First-principles data

1. monoclinic HfO2 in P21/c, N on O's site next to interstitial F: r²SCAN (remark: N_O–F_i can rearrange into a lower defect) metastable (−1/−2) level relative to the valence band maximum 1.41 eV
2. monoclinic InGaZnO₄ in P2/m, Zn monovacancy complexed with Ga-site Al, alloy in an ordered configuration: HSE06 (remark: Al_Ga–v_Zn can rearrange into a lower defect) metastable (−1/−2) level relative to the valence band maximum 1.09 eV, metastable (−1/−2) level's depth below the conduction band minimum 1.89 eV
3. HfZrO4 in Pc, Sr on Hf's site, an ordered alloy: PBE0 metastable (0/−1) level relative to the valence band maximum 1.74 eV, metastable (−1/−2) level relative to the valence band maximum 1.39 eV
4. wurtzite GaN in P63mc, C on N's site next to Li on Ga's site: r²SCAN (remark: C_N–Li_Ga(+5) can rearrange into a lower defect; C_N–Li_Ga(+5) may not be converged; C_N–Li_Ga can rearrange into a lower defect) metastable (+5/+4) level relative to the valence band maximum -0.46 eV